{"compound": "Ca2Ag4Zn3Al", "space_group": "C222", "system": "Li substituting for Zn (8-fold site), 1 in 9", "method": "r2SCAN+SOC", "remark": "doubtful", "density of states within about 0.4 eV of the Fermi energy [states/eV per atom]": 0.401}
{"compound": "(10-11) trigonal lithium hexafluorozirconate surface", "system": "9.5 Å film", "method": "r2SCAN", "VBM depth below vacuum [eV]": 10.13}